Simulation summary

Formula & Case & Theory & Remark & Result \\
\hline
amorphous SiO$_2$ surface with 4.1 OH groups per square nanometer & reaction O-H* + O-GeMe3* → (O)2GeMe2* + CH4 (later ligand exchange; following O-H* + GeMe4 → O-GeMe3* + CH4; the grafted Ge is bonded to one O of the surface), 1.45 nm² cell & HSE06-D3(BJ)//r2SCAN+rVV10 with a ωB97M-V cluster correction & r2SCAN+rVV10 missed its lab check on barriers; one patch of a glass that a learned potential made & E$_a$ 2.30 eV; ΔE‡_rev (adsorbed products → TS) 2.60 eV \\
Ge(100)-(2×1), with one Br on each dimer atom & etch step (*Ge)2(*GeBr)GeBr + Br(g) → Ge-Br-Ge, with the radical bridging the two atoms whose bond has parted (Br• breaking the Ge-Ge dimer bond), 1.28 nm² cell & HSE06-D3(BJ)//r2SCAN+rVV10 & this method missed its lab check on barriers; a barrierless path may exist; semilocal DFT tends to lower or remove radicals' barriers; the saddle may be that of another motion & transition-state energy relative to the initial state of the path 0.21 eV; activation barrier in the reverse direction 0.73 eV; highest overall barrier between any state and a later state on the energy profile 0.21 eV \\
(100) face of β-ZrF$_4$ & ligand transfer F* + HCOOH → HCOO* + HF, which hands HCOO to a top Zr atom (originally bonded to 6 F), 1.54 nm² cell & r2SCAN+rVV10 & this method missed its lab check on barriers; the saddle may be that of another motion & energy barrier from the adsorbed state 1.29 eV; E$_{TS}$ relative to the separated reactants -0.29 eV; barrier for the reverse step, starting from the adsorbed products 0.04 eV \\
otherwise clean Si(001)-2×1, with one P atom just under the site & reaction SiH2Cl* → SiH2* + Cl* (decomposition of an adsorbed fragment; the group's Cl moves to a surface Si atom that is three or more bonds from its site, and its Si atom bonds to a surface Si atom that is two bonds from its site) at the two atoms of one dimer (Si-SiH2Cl and Si-Cl), 2.36 nm² cell & RPBE//r2SCAN+rVV10 & r2SCAN+rVV10 missed its lab check on barriers; the reference surface relaxed to a lower form & activation barrier, largest rise from a minimum to a saddle 0.38 eV \\
uncovered amorphous Al$_2$O$_3$ surface & ligand transfer O* + MoF6 → O-MoF5* + F*, which hands F to a top Al atom (originally bonded to 3 O), 1.11 nm² cell & RPBE//r2SCAN+rVV10 & not checked against measurements; a higher saddle may lie on the way; a ligand has nearly transferred in the adsorbed state; one patch of a glass that a learned potential made & energy barrier from the adsorbed state 0.01 eV \\
bare Ru(0001) surface & reaction TiCl3* → TiCl2* + Cl* (further dissociation; following TiCl4 → TiCl3* + Cl*; the grafted Ti is bonded to three Ru of the surface), 1.01 nm² cell & r2SCAN+rVV10 & not checked against measurements; a higher saddle may lie on the way; the forward barrier counts from a state in which a bond has already changed; the saddle covers only a later part of the step; the starting surface has a lower form & E$_{act}$, measured from the start of the reaction coordinate 0.16 eV \\
AlN(10$\bar{1}$0) surface terminated by one OH per top-layer Al and one H per top-layer N & reaction O-H* + Ti(NMe2)4 → O-Ti(NMe2)3* + HNMe2 (first ligand exchange), 0.93 nm² cell & HSE06-D3(BJ)//r2SCAN+rVV10 & r2SCAN+rVV10 missed its lab check on barriers; a lower path may exist & energy barrier measured from the adsorbed state 0.15 eV; TS energy vs. separated reactants -0.88 eV; maximum uphill energy along the full pathway through desorption, from any state to any later one 0.15 eV \\
bare Ir(111) & reaction RuCp2 → C10H9Ru* + H* (dissociative adsorption), 1.02 nm² cell & r2SCAN+rVV10 & this method missed its lab check on barriers; a barrierless path may exist; the saddle may be that of another motion & energy barrier measured from the adsorbed state 0.20 eV; TS energy vs. separated reactants -0.76 eV; ΔE‡_rev 0.75 eV; energetic span δE, max(E$_j$ − E$_i$) with state j after state i 0.20 eV \\
otherwise clean Si(111)-(2×2) with adatoms & reaction I* + H* → HI(g) (recombinative desorption) at an adatom and the nearest rest atom (Si-I and Si-H), 1.54 nm² cell & HSE06-D3(BJ)//r2SCAN+rVV10 & r2SCAN+rVV10 missed its lab check on barriers; no saddle was found & activation energy E$_a$ 2.86 eV \\
H-terminated InN(0001)-(2×2) with N adatoms & reaction Zn(C2H5)2(g) + H* → ZnC2H5* + C2H6(g) (exchange with a surface group; the molecule's C atom bonds to the surface group's H atom, and the rest of the molecule stays on the surface) at a surface N adatom, 1.30 nm² cell & rev-vdW-DF2//r2SCAN+rVV10 & not checked against measurements; a barrierless path may exist; a higher saddle may lie on the way & barrier height with respect to an intermediate 1.59 eV; TS energy vs. separated reactants 0.26 eV; E$_a$,rev (from an intermediate) 1.93 eV \\
otherwise clean (10$\bar{1}$0)-oriented GaN surface & reaction Al(CH3)2* + H* → AlCH3* + CH4(g) (elimination from an adsorbed fragment; the group's CH3 leaves with the other site's H) at two bonded surface atoms (Ga-H and N-Al(CH3)2), 1.32 nm² cell & ωB97M-V//r2SCAN+rVV10 & not checked against measurements; the surface rearranged as it relaxed & E$_{act}$, measured from the start of the reaction coordinate 2.58 eV; ΔE‡_rev (adsorbed products) 1.35 eV \\
Si$_{0.5}$Ge$_{0.5}$(100)-2×1 with one Cl saturating the dangling bond of each dimer atom & etch step (*Si)GeCl3 + *Ge-Cl → *Si + *Ge + GeCl4(g) (GeCl4 leaving, with a neighbour's Cl; once the site has reacted with 2 Cl2), at the Ge that starts bonded to Cl at 2.18, Cl at 2.18, Cl at 2.19, Cl at 2.78 and Si at 2.53 Å, whose 2.53 Å bond breaks, 1.22 nm² cell & RPBE//r2SCAN+rVV10 & r2SCAN+rVV10 missed its lab check on barriers; a higher saddle may lie on the way; includes the strain of a crowded layer; one random arrangement of the alloy; the saddle covers only a later part of the step & activation energy barrier with the start of the path taken as zero 0.30 eV; largest forward energy span between any two states of the reaction profile, including desorption 0.30 eV \\
hydroxylated rutile SnO2(110), with 4.7 terminal OH and 4.7 bridging OH per nm² & reaction O-Sn(tBu)(NMe2)2* + H2O → O-Sn(tBu)(NMe2)(OH)* + HNMe2 (co-reactant's ligand exchange; following O-H* + Sn(tBu)(NMe2)3 → O-Sn(tBu)(NMe2)2* + HNMe2; the grafted Sn is bonded to one O of the surface), 1.29 nm² cell & HSE06-D3(BJ)//r2SCAN+rVV10 & r2SCAN+rVV10 missed its lab check on barriers; a lower path may exist; sensitive to the slab's thickness & energy barrier measured from the adsorbed state 0.67 eV; TS energy vs. separated reactants 0.00 eV \\
bixbyite In$_2$O$_3$(111) ALD starting surface with 3.4 bridging hydroxyls (OH) per nm² & reaction O-H* + GaCl3 → O-GaCl2* + HCl (first ligand exchange), 1.78 nm² cell & RPBE//r2SCAN+rVV10 & r2SCAN+rVV10 missed its lab check on barriers; other bonds change too; the saddle covers only part of the step & energy barrier measured from the adsorbed state 1.40 eV; TS energy vs. separated reactants 0.18 eV; E$_a$,rev (from an intermediate) 1.32 eV; maximum uphill energy along the full pathway through desorption, from any state to any later one 1.40 eV \\
β-Si3N4(0001) with 6.0 NH2 and 6.0 NH per nm² & reaction Si-N-H* + BCl3 → Si-N-BCl2* + HCl (next cycle's ligand exchange; following N-H* + SiCl4 → N-SiCl3* + HCl and then N-SiCl3* + NH3 → N-SiCl2(NH2)* + HCl and then N-SiCl2(NH2)* + NH3 → N-SiCl(NH2)2* + HCl and then N-SiCl(NH2)2* + NH3 → N-Si(NH2)3* + HCl; the grafted Si is bonded to one NH of the surface), 1.50 nm² cell & HSE06-D3(BJ)//r2SCAN+rVV10 with a CCSD(T) cluster correction & r2SCAN+rVV10 missed its lab check on barriers & reaction barrier with respect to the adsorbed initial state 1.12 eV; energy of the transition state with respect to the infinitely separated reactants -0.70 eV; ΔE‡_rev (adsorbed products → TS) 0.25 eV; maximum rise in energy from any state to a later one on the full reaction and desorption profile 1.12 eV \\
bare Co(0001) surface & reaction Br* + H* → HBr (ligand's removal by adsorbed hydrogen; following HBr → Br* + H*), 0.84 nm² cell & rev-vdW-DF2//r2SCAN+rVV10 & not checked against measurements; a higher saddle may lie on the way; a lower path may exist & activation energy E$_a$ 1.95 eV; ΔE‡_rev (adsorbed products) 0.00 eV; maximum uphill energy along the full pathway through desorption, from any state to any later one 2.25 eV \\
hydroxylated wz-ZnO ((10$\bar{1}$0)) with surface densities of 3.0 terminal OH, 3.0 bridging OH and 3.0 H$_2$O per nm² & reaction O-H* + SiH2Cl2 → O-SiH2Cl* + HCl (first ligand exchange), 1.34 nm² cell & ωB97M-V//r2SCAN+rVV10 & r2SCAN+rVV10 missed its lab check on barriers; a higher saddle may lie on the way & energy barrier measured from the adsorbed state 0.86 eV; TS energy vs. separated reactants -0.23 eV; E$_a$,rev (from an intermediate) 0.96 eV; maximum uphill energy along the full pathway through desorption, from any state to any later one 0.86 eV \\
bare Rh(111) surface & reaction WCl4* → WCl3* + Cl* (further dissociation; following WCl5 → WCl4* + Cl*; the grafted W is bonded to four Rh of the surface), 0.99 nm² cell & rev-vdW-DF2//r2SCAN+rVV10 & not checked against measurements; its electronic state is in doubt; r2SCAN+rVV10's magnetism here may be an artefact & activation energy E$_a$ 0.21 eV \\
bare Pt(111) surface & reaction Pt(MeCp)Me3 → C9H15Pt* + H* (dissociative adsorption), 1.07 nm² cell & RPBE//r2SCAN+rVV10 & r2SCAN+rVV10 missed its lab check on barriers; a more strongly bound state lies off this path; its electronic state is in doubt & energy barrier measured from the adsorbed state 1.05 eV; energetic span δE, max(E$_j$ − E$_i$) with state j after state i 1.34 eV \\
otherwise clean (110)-oriented InAs surface & reaction H2(g) + CH3* → H* + CH4(g) (exchange with a surface group; the molecule's H atom bonds to the surface group's C atom, and the rest of the molecule stays on the surface) at a surface In atom, a neighbouring As bears H, 1.57 nm² cell & RPBE//r2SCAN+rVV10 & not checked against measurements & energy barrier measured from the adsorbed state 1.38 eV; TS energy vs. separated reactants 1.44 eV; ΔE‡_rev (adsorbed products) 1.60 eV; maximum uphill energy along the full pathway through desorption, from any state to any later one 1.44 eV \\
HfF$_4$(100) & ligand transfer F* + Ti(NMe2)4 → NMe2* + TiF(NMe2)3, which hands NMe2 to a top Hf atom (originally bonded to 6 F), 1.52 nm² cell & r2SCAN+rVV10 & this method missed its lab check on barriers; a higher saddle may lie on the way; a lower path may exist & energy barrier from the adsorbed state 0.21 eV; E$_{TS}$ relative to the separated reactants -1.85 eV; barrier for the reverse step, starting from the adsorbed products 0.17 eV \\
La$_2$Si$_2$O$_7$ with an amorphous structure & reaction Si-O + HCl → Si-Cl + H-O of one molecule with one Si-O bond, at one 1.69 Å bond picked as typical, with the attacked Si bonded to 4 O, and the leaving O to 2 Si and 1 La at angles of 90° and 135° to the bond & PBE0-D3(BJ) on r2SCAN+rVV10 geometries & barely checked against measurements; a learned potential made the glass; other bonds change too; probably about 0.2 eV too low, to judge by coupled cluster on molecules; the search is unsure in glasses with a metal; the highest of 3 saddles; includes the molecule's move from another atom, where it may react more easily; leaves out any barrier to the bond's final parting & activation energy E$_a$ from the lowest-energy pre-reaction state at the bond 0.12 eV \\
fluorinated TiO$_2$(101) (anatase) bearing 5.2 terminal F/nm² and 5.2 bridging F/nm² & etch step *TiF + *O + HF(g) + HF(g) → *TiF-F + *O-H + HF(g), where F is shared with Ti (HF splitting its H-F bond over TiF and O, with a second HF as the proton's relay), at a site with one Ti that starts bonded to O at 1.86, O at 1.93, O at 1.93, O at 1.96, O at 2.00 and F at 1.98 Å, 1.16 nm² cell & r2SCAN+rVV10 & not checked against measurements & activation energy E$_a$ with respect to the adsorbed reactant state 0.89 eV; E$_{TS}$ (relative to separated reactants) 0.16 eV; ΔE‡_rev (adsorbed products → TS) 0.19 eV; largest forward energy span between any two states of the reaction profile, including desorption 1.12 eV \\
bare Cu2O(111) & reaction TiCl4 → TiCl3* + Cl* (dissociative adsorption), 1.24 nm² cell & RPBE//r2SCAN+rVV10 & r2SCAN+rVV10 missed its lab check on barriers; other bonds change too & reaction barrier with respect to the adsorbed initial state 0.35 eV; energy of the transition state with respect to the infinitely separated reactants -0.96 eV; barrier ΔE‡ to the back reaction 0.03 eV \\
otherwise clean (110)-oriented GaAs surface & reaction CH3* + H* → CH4(g) (recombinative desorption) at two bonded surface atoms (Ga-CH3 and N-H), 1.35 nm² cell & r2SCAN+rVV10 & this method missed its lab check on barriers & activation energy E$_a$ 2.02 eV; ΔE‡_rev (adsorbed products) 1.31 eV \\
sixfold-coordinated site on ScF$_3$(100) & ligand transfer F* + AlCl(CH3)2 → CH3* + AlFCl(CH3), which hands CH3 to a top Sc atom (originally bonded to 6 F), 1.62 nm² cell & RPBE//r2SCAN+rVV10 & r2SCAN+rVV10 missed its lab check on barriers; a higher saddle may lie on the way & transition-state energy relative to the initial state of the path 0.59 eV; E$_{TS}$ relative to the separated reactants -0.29 eV; barrier for the reverse step, starting from the adsorbed products 0.39 eV \\
diamond(111), with one H on each top C atom & etch step (*C)3CH + CH3(g) → (*C)3C• + CH4(g) (CH3• taking H), 0.88 nm² cell & HSE06-D3(BJ)//r2SCAN+rVV10 with a CCSD(T) cluster correction & this method missed its lab check on barriers; semilocal DFT tends to lower or remove radicals' barriers & activation energy E$_a$ with respect to the adsorbed reactant state 0.57 eV; E$_{TS}$ (relative to separated reactants) 0.47 eV; ΔE‡_rev (adsorbed products → TS) 0.78 eV \\
GaAs(110) surface terminated by one OH per top-layer Ga and one H per top-layer As & reaction O-H* + SiH3(NiPr2) → O-SiH3* + HNiPr2 (first ligand exchange), 1.35 nm² cell & HSE06-D3(BJ)//r2SCAN+rVV10 & r2SCAN+rVV10 missed its lab check on barriers & energy barrier measured from the adsorbed state 0.71 eV; TS energy vs. separated reactants 0.00 eV; ΔE‡_rev (adsorbed products) 1.39 eV; maximum uphill energy along the full pathway through desorption, from any state to any later one 0.71 eV \\
otherwise clean GaSb(110) & reaction Ga(CH3)2* → GaCH3* + CH3* (decomposition of an adsorbed fragment; the group's CH3 moves to a surface Ga atom that is three or more bonds from its site, and its Ga atom bonds to a surface Sb atom that is two bonds from its site) at two bonded surface atoms (Ga-CH3 and Sb-Ga(CH3)2), 1.58 nm² cell & RPBE//r2SCAN+rVV10 & r2SCAN+rVV10 missed its lab check on barriers; a lower path may exist & activation barrier, largest rise from a minimum to a saddle 0.97 eV; ΔE‡_rev 0.37 eV \\
LaF$_3$(0001) & ligand transfer F* + AlCl2(CH3) → Cl* + AlFCl(CH3), which hands Cl to a top La atom (originally bonded to 9 F), 1.33 nm² cell & r2SCAN+rVV10 & this method missed its lab check on barriers; a higher saddle may lie on the way; a lower path may exist; other bonds change too & energy barrier from the adsorbed state 0.85 eV; E$_{TS}$ relative to the separated reactants -1.38 eV; barrier for the reverse step, starting from the adsorbed products 1.36 eV; effective activation energy E$_a$,eff (largest uphill climb from any state to a later one, desorption included) 2.40 eV \\
hydroxylated m-ZrO$_2$($\bar{1}$11) (2.3 terminal OH, 2.3 bridging OH, 2.3 H$_2$O per nm²) & etch step *Zr + *OH + HF(g) + HF(g) → *Zr-F + HF(g) + H2O(g) (HF turning OH into H2O, with a second HF as the proton's relay), 1.33 nm² cell & RPBE//r2SCAN+rVV10 & not checked against measurements; a higher saddle may lie on the way; a lower path may exist; the saddle covers only a later part of the step & activation energy barrier with the start of the path taken as zero 0.35 eV; E$_{TS}$ (relative to separated reactants) -0.78 eV; largest forward energy span between any two states of the reaction profile, including desorption 0.56 eV \\
unpassivated InP(110) surface & etch step CH3F(g) → CH3 (on 1 P) + F (on 1 In) (CH3F breaking its C-F bond), 1.47 nm² cell & HSE06-D3(BJ)//r2SCAN+rVV10 & not checked against measurements & energy barrier from the adsorbed state 0.83 eV; E$_{TS}$ relative to the separated reactants 0.39 eV; activation barrier in the reverse direction 1.95 eV \\